First-principles data

Crystal; Space group; System; Method; Remark; Isotropic ²⁹Si hyperfine coupling a [MHz]; Axial ²⁹Si hyperfine coupling b (A∥ = a + 2b) [MHz]
diamond cubic Si; Fd-3m; Ge on Si's site next to interstitial Cr, charge +1, spin 5/2, about C2v symmetry, nucleus: Si with 4 Si at 2.33 to 2.35 Å, 4.82 Å from the atom with the most spin, mean of 2 alike; r²SCAN on HSE06 geometries; the isotropic part lacks core polarization; -4.07; -0.31